Computed values

With DFT-r2SCAN, we obtain for Hf3VO8 in Immm a highest Gamma-point phonon wavenumber of the calculated cell of 819.7 cm-1 and a maximum local spin moment of 0.890 μB. Calculations on Ca4BiS2I in I4/mmm with DFT-r2SCAN yield a highest Gamma-point phonon wavenumber of the calculated cell of 232.5 cm-1. With PET-MAD-S 1.6 (machine-learned potential), we obtain for KAcSnPbSe4 in I-4m2 a highest Gamma-point phonon wavenumber of the calculated cell of 199.5 cm-1. Calculations on Pb3SrO4 in Cmmm with DFT-r2SCAN yield a highest Gamma-point phonon wavenumber of the calculated cell of 402.8 cm-1. Calculations on Gd3Ag2Al in P4/mmm with SevenNet-0 (machine-learned potential) yield a highest Gamma-point phonon wavenumber of the calculated cell of 207.2 cm-1. Calculations on SrCaCd4O6 in C2 with DFT-HSE06 yield a highest Gamma-point phonon wavenumber of the calculated cell of 479.2 cm-1 and an energy of mixing ΔE_mix (reference states: SrCa5O6 and SrCd5O6, both in space group C2/m) of -8.208 meV per atom. With DFT-r2SCAN, we obtain for zinc aluminate spinel in Fd-3m a highest Gamma-point phonon wavenumber of the calculated cell of 780.8 cm-1. Calculations on tetragonal tungstia in P4/ncc (+2% biaxial (001) strain at constant perpendicular cell length) with MACE-MPA-0 (machine-learned potential) yield a highest Gamma-point phonon wavenumber of the calculated cell of 998.6 cm-1, an E(ε) − E(0) of 13.00 meV per atom and a mean in-plane stress σ_∥ (positive = tensile) of 8.321 GPa. Calculations on InAlTeS2 in Cm with rVV10 yield a highest Gamma-point phonon wavenumber of the calculated cell of 425.2 cm-1. Calculations on SrAlInSnO6 in R3 with DFT-HSE06 yield a highest Gamma-point phonon wavenumber of the calculated cell of 690.0 cm-1 and an energy of mixing ΔE_mix (reference states: SrIn2SnO6 and SrAl2SnO6, both in space group R3) of -2.190 meV per atom. Calculations on Mn4Ru2Al3Ga3 in I4/mmm with PET-OMat-S (machine-learned potential) yield a highest Gamma-point phonon wavenumber of the calculated cell of 320.7 cm-1. With PBE0, we obtain for InAl2GaBAs5 in Cm a highest Gamma-point phonon wavenumber of the calculated cell of 607.0 cm-1. Calculations on RhAsSe in P213 with DFT-r2SCAN yield a highest Gamma-point phonon wavenumber of the calculated cell of 273.8 cm-1. With DFT-PBEsol, we obtain for K3Ag3As2 in R-3m a highest Gamma-point phonon wavenumber of the calculated cell of 242.8 cm-1. With r2SCAN+D3(BJ)-ATM, we obtain for RbLiMgSe2 in I-4m2 a highest Gamma-point phonon wavenumber of the calculated cell of 430.5 cm-1. With DFT-r2SCAN, we obtain for LaY2C3O9F3 in Amm2 a highest Gamma-point phonon wavenumber of the calculated cell of 1489 cm-1. Calculations on Cu2HgBr2ClI in P1 with DFT-HSE06 yield a highest Gamma-point phonon wavenumber of the calculated cell of 216.8 cm-1 and an energy of mixing ΔE_mix (reference states: Cu2HgBr3I and Cu2HgCl3I, both in space group P1) of -0.021 meV per atom. With MACE-MPA-0 (machine-learned potential), we obtain for Sc4SnSiO4 in Cmmm a highest Gamma-point phonon wavenumber of the calculated cell of 650.7 cm-1. Calculations on Mg2NbO3 in C2/m (at the lattice parameters of Mg2VO3) with CHGNet 0.3.0 (machine-learned potential) (remark: doubtful) yield a highest Gamma-point phonon wavenumber of the calculated cell of 559.3 cm-1. Calculations on Ag2ScInS4 in I-4 with DFT-HSE06 yield a highest Gamma-point phonon wavenumber of the calculated cell of 348.1 cm-1 and an energy of mixing ΔE_mix (reference states: AgInS2 and AgScS2, both in space group I-42d) of 5.673 meV per atom. Calculations on K2NaInF6 in Fm-3m with DFT-HSE06 yield a highest Gamma-point phonon wavenumber of the calculated cell of 527.8 cm-1. With DFT-PBEsol, we obtain for SnSi2C in R3m a highest Gamma-point phonon wavenumber of the calculated cell of 715.7 cm-1. Calculations on AlGaSe4 in P1 with rVV10 yield a highest Gamma-point phonon wavenumber of the calculated cell of 401.3 cm-1 and an energy of mixing ΔE_mix (reference states: GaSe2 and AlSe2, both in space group P-1) of 1.603 meV per atom. With DFT-r2SCAN, we obtain for Cd4SeS3 in Amm2 a highest Gamma-point phonon wavenumber of the calculated cell of 299.8 cm-1 and an energy of mixing ΔE_mix (reference states: CdS and CdSe, both in space group P42/mnm) of 4.449 meV per atom.